Calculated properties

r2SCAN+rVV10 run on Ta3Ni5Ga6 (P3m1), no spin finished: atomic volume = 15 Å³/atom
r2SCAN meta-GGA run on AcPaO4 (R-3m) finished: magnetic moment per atom = 0.0 μ_B/atom
r2SCAN meta-GGA run on Hf₆CoIn (P4mm) finished: volumetric mass density = 12.51 g/cc, energy above the lowest-energy combination of other phases = 38 meV atom⁻¹, E_coh per atom = 5.82 eV atom⁻¹, DOS at the Fermi level = 0.78 per eV per atom
r2SCAN meta-GGA run on LaWN₃ (R3m) finished: magnetic moment per atom = 0.0 μ_B/atom
r2SCAN meta-GGA run on KAuS₂ (P4/mbm) finished: formation energy per atom = -0.7 eV atom⁻¹
r2SCAN meta-GGA run on Tl₂PdF₆ (Fm3̄m) finished: magnetic moment per atom = 0.0 μ_B/atom
r2SCAN meta-GGA run on BaAuRuO₅ (Cmcm) finished: theoretical VBM–CBM gap = 0.7 eV
r2SCAN+U run on Li₄Mo₅F₁₉ (C2/m) (remark: the magnetic order is undecided) finished: magnetic moment per atom = 0.0 μ_B/atom
DFT (PBE) run on Cs₂ThCl₆ (P3̄m1) finished: theoretical minimum direct band gap = 4.74 eV
r2SCAN meta-GGA run on Sc₆RuOsAl (Immm) finished: magnetic moment per atom = 0.0 μ_B/atom
r2SCAN meta-GGA run on ScNiInAl₄ (P4/mmm) finished: rigidity modulus = 61 GPa, E-modulus = 152 GPa
DFT (PBE) run on LaGa₃ (P6₃/mmc) finished: atomic volume = 22 Å³/atom
r2SCAN+rVV10 run on AgV3Se6 (P-31m), no spin finished: volumetric mass density = 5.98 g/cc, E_coh per atom = 4.08 eV atom⁻¹, DOS at the Fermi level = 0.745 per eV per atom
r2SCAN meta-GGA run on Li₂Ba₃O₄ (C2/c) finished: atomic volume = 17 Å³/atom
r2SCAN meta-GGA run on KPtGe (P213) finished: theoretical VBM–CBM gap = 0.0 eV
r2SCAN+rVV10 run on CsCu₂Se₂ (C2/m) finished: atomic volume = 24 Å³/atom
r2SCAN meta-GGA run on LiB (P6₃/mmc) finished: formation energy per atom = -0.2 eV atom⁻¹
r2SCAN+U run on MnF₄ (C2) finished: theoretical minimum direct band gap = 2.27 eV
DD-r2SCANH with spin-orbit coupling run on Cs2PoF6 (Fm-3m) finished: theoretical VBM–CBM gap = 7.5 eV
DFT (PBE) run on Dy₂Pt₂In (P4/mbm) finished: volumetric mass density = 12.39 g/cc, energy above the lowest-energy combination of other phases = 21 meV atom⁻¹, DOS at the Fermi level = 0.61 per eV per atom
r2SCAN meta-GGA run on K₂Mn(SeO₃)₂ (R3̄m) finished: formation energy per atom = -1.5 eV atom⁻¹
DFT (PBE) run on PbAl2O4 (P63) finished: theoretical minimum direct band gap = 3.84 eV
r2SCAN+rVV10 run on AgTi₂VSe₆ (P3̄1m) finished: formation energy per atom = -1.0 eV atom⁻¹
r2SCAN meta-GGA run on alpha-quartz GeO₂ (P3₁21) finished: magnetic moment per atom = 0.0 μ_B/atom
r2SCAN meta-GGA run on Li₂Mn₂GaTe₅ (C2) finished: formation energy per atom = -0.7 eV atom⁻¹
r2SCAN meta-GGA run on LiMn3Pt2Sn3 (Imm2) finished: largest atomic magnetic moment = 4.10 Bohr magnetons, volume magnetization μ0M = 0.77 T, absolute DOS spin polarization at EF = 3 %, lowest energy among non-FM spin configurations, referenced to FM = 70 meV per magnetic atom
r2SCAN+rVV10 run on LaOsI (P3̄m1) finished: formation energy per atom = -0.9 eV atom⁻¹
r2SCAN+U+rVV10 run on SrLaMnO4 (I4mm) finished: formation energy per atom = -3.0 eV atom⁻¹
r2SCAN meta-GGA run on MgNi₄Al₂Sn (P4/mmm) finished: magnetic moment per atom = 0.0 μ_B/atom
HSEsol run on CsBaTaO₄ (Pnma) finished: magnetic moment per atom = 0.0 μ_B/atom
r2SCAN meta-GGA run on KTiS₂ (R3̄m) finished: volumetric mass density = 2.99 g/cc, E_coh per atom = 4.45 eV atom⁻¹, DOS at the Fermi level = 0.29 per eV per atom
DFT (PBE) run on Mn₃Pd₅ (Cmmm) finished: magnetic moment per atom = 0.5 μ_B/atom